Computed values

cubic TiNiPdIn [F-43m]; DFT (r2SCAN); ΔH_f: -0.5 eV per atom
Ba2SrWO6 [I4/m]; DFT (r2SCAN); ΔH_f: -3.0 eV per atom
cubic Laves phase NbBe2; DFT (r2SCAN); ΔH_f: -0.2 eV per atom; vs measured: formation enthalpy -61.09 kJ/mol (298.15 K)
Ru2RhAl3 [Cmmm]; DFT (r2SCAN); ΔH_f: -0.9 eV per atom
triclinic Ca13Pd2 [P-1]; DFT (r2SCAN); ΔH_f: -0.2 eV per atom
orthorhombic SrPdAl4 [Cmcm]; DFT (r2SCAN); ΔH_f: -0.5 eV per atom
tetragonal MoPd3 [I4/mmm]; DFT (r2SCAN); ΔH_f: 0.0 eV per atom
rhombohedral EuPtH6 [R-3m]; DFT (r2SCAN); ΔH_f: -0.5 eV per atom